crystal; system; method; remark; result
pristine (111) facet of Cu; ordered monolayer of the sulfonic acid C12H26O3S (R-SO3H → RSO3* + ½ H2, R = dodecyl), 3.64 molecules per nm², 1 per cell; rev-vdW-DF2; "this kind of calculation missed its lab check; such changes were mostly too negative"; WF shift vs. uncoated substrate -0.35 eV
(001) face of bare monoclinic WO3; ordered monolayer of the thiol C12H10S (R-SH → RS* + H*, R = biphenyl-4-yl, H* on a surface anion), 3.69 molecules per nm², 2 per cell; rev-vdW-DF2; "this kind of calculation missed its lab check; such changes were mostly too negative; protons moved, so the layer isn't quite the equation's product"; work function shift ΔΦ on coating (vacuum-level step, excluding band bending) -1.99 eV
bare TiN(100) surface; ordered monolayer of the sulfonic acid C12H26O3S (R-SO3H → RSO3* + ½ H2, R = dodecyl), 3.2 molecules per nm², 2 per cell; r²SCAN+rVV10 on rev-vdW-DF2 geometries; "this kind of calculation missed its lab check; such changes were mostly too negative"; WF shift vs. uncoated substrate 1.08 eV
(-111) face of bare monoclinic HfO2; ordered monolayer of the phosphonic acid C12H27O3P (R-PO(OH)2 → RPO3H* + H*, R = dodecyl, H* on a surface anion), 2.29 molecules per nm², 1 per cell; rev-vdW-DF2; "this kind of calculation missed its lab check; such changes were mostly too negative; protons moved, so the layer isn't quite the equation's product"; work function shift ΔΦ on coating (vacuum-level step, excluding band bending) -1.31 eV
α-quartz SiO2(0001) with 9.7 geminal silanols per nm²; ordered monolayer of the aminosilane C16H34F3NSi (O-H* + R-SiMe2(NMe2) → O-SiMe2R* + HNMe2, R = 12,12,12-trifluorododecyl), 3.25 molecules per nm², 2 per cell; BEEF-vdW on rev-vdW-DF2 geometries; "this kind of calculation missed its lab check; such changes were mostly too negative"; work function shift ΔΦ on coating (vacuum-level step, excluding band bending) 0.29 eV
pristine (110) facet of Mo; ordered monolayer of the thiol C18H38S (R-SH → RS* + ½ H2, R = octadecyl), 3.58 molecules per nm², 1 per cell; optB88-vdW on rev-vdW-DF2 geometries; "this kind of calculation missed its lab check; such changes were mostly too negative; noisy by about 0.05 eV"; WF shift vs. uncoated substrate -1.58 eV
pristine (111) facet of Pt; ordered monolayer of the thiol C8H18S (R-SH → RS* + ½ H2, R = octyl), 5 molecules per nm², 1 per cell; BEEF-vdW on rev-vdW-DF2 geometries; "this kind of calculation missed its lab check; such changes were mostly too negative"; WF shift vs. uncoated substrate -2.19 eV
pristine (0001) facet of Ru; ordered monolayer of the thiol C10H5F17S (R-SH → RS* + ½ H2, R = 1H,1H,2H,2H-perfluorodecyl), 2.27 molecules per nm², 1 per cell; optB88-vdW on rev-vdW-DF2 geometries; "this kind of calculation missed its lab check; such changes were mostly too negative; noisy by about 0.05 eV"; WF shift vs. uncoated substrate -0.33 eV
clean anatase TiO2(101) surface; ordered monolayer of the thiol C4H10S (R-SH → RS* + H*, R = butyl, H* on a surface anion), 5.17 molecules per nm², 2 per cell; rev-vdW-DF2; "this kind of calculation missed its lab check; such changes were mostly too negative; protons moved, so the layer isn't quite the equation's product"; work function shift ΔΦ on coating (vacuum-level step, excluding band bending) -1.38 eV
bare Cu2O(111) surface; ordered monolayer of the amine C12H27N (R-NH2 → RNH2*, R = dodecyl), 4.84 molecules per nm², 3 per cell; r²SCAN+rVV10 on rev-vdW-DF2 geometries; "this kind of calculation missed its lab check; such changes were mostly too negative; a non-stoichiometric surface may be more stable; not every molecule is bonded to the surface; includes a rearrangement of the surface"; work function shift ΔΦ on coating (vacuum-level step, excluding band bending) -2.44 eV
bare α-Al2O3(0001); ordered monolayer of the phosphonic acid C4H11O3P (R-PO(OH)2 → RPO3H* + H*, R = butyl, H* on a surface anion), 3.41 molecules per nm², 2 per cell; optB88-vdW on rev-vdW-DF2 geometries; "this kind of calculation missed its lab check; such changes were mostly too negative; protons moved, so the layer isn't quite the equation's product; includes a rearrangement of the surface"; work function shift ΔΦ on coating (vacuum-level step, excluding band bending) -0.53 eV
pristine (110) facet of W; ordered monolayer of the carboxylic acid C12H24O2 (R-COOH → RCOO* + ½ H2, R = undecyl), 3.54 molecules per nm², 1 per cell; BEEF-vdW on rev-vdW-DF2 geometries; "this kind of calculation missed its lab check; such changes were mostly too negative; a carboxylate has bent over, and binds through its carbon too"; WF shift vs. uncoated substrate -0.95 eV